crystal  symmetry  case  method  result
orthorhombic Hf2Nb3MoN6  Amm2  (001) biaxial strain, ε = -2%  r2SCAN  V/N 11 Å3/atom
tetragonal Fe3Rh4Si  I4/mmm  -  HSE06  magnetization M 0.0 μB per atom
orthorhombic Mn5In  Cmmm  -  vdW-DF-C09  density of states within about 0.2 eV of the Fermi energy 1.010 states/eV per atom; electron spin polarization in an energy window around E_F 3.31 %; maximum site-projected spin moment 2.905 μB
Ba4Ir4Ga2SiGe  I4mm  -  r2SCAN  density ρ 8.008 g/cm3; mean NN distance 2.728 angstrom; cell parameter a 6.074 angstrom; average Ba-site bond length (first coordination sphere) 3.440 angstrom
monoclinic Cu4BeZnGe2Se6Te2  Pm  (001) biaxial strain, ε = +0.8%  r2SCAN  first-shell Cu bond distance (max.) 2.542 angstrom; ε_zz (z normal to the (001) plane) -0.492 %
orthorhombic Cr2TaMoC4  Pmm2  uniaxial strain ε = +1.5% along [010]  r2SCAN  first-shell Ta bond distance (max.) 2.252 angstrom; average lateral strain -0.325 %
tetragonal Ti2FePd9  P4/mmm  -  HSE12s  density of states within about 0.4 eV of the Fermi energy 0.192 states/eV per atom; electron spin polarization in an energy window around E_F 9.31 %; maximum site-projected spin moment 4.112 μB
YLuCl2Br4  C2  -  SevenNet-l3i5+D3(BJ) (machine-learned potential)  ΔH_f -2.2 eV atom⁻¹
PbFCl-type ErOCl  -  -  PBEsol  V/N 16 Å3/atom
trigonal Mg4Hg2STe5  P3m1  P = 1 GPa  PBEsol  density of states within about 0.4 eV of the Fermi energy 0.303 states/eV per atom
trigonal ordered Hg0.375Cd0.625S0.875Se0.125  P3m1  -  LDA  V/N 25 Å3/atom
tetragonal ordered Cd0.8Hg0.2Se0.2Te0.8  I4mm  -  PET-OMAD-S (machine-learned potential)  ΔH_f -0.2 eV atom⁻¹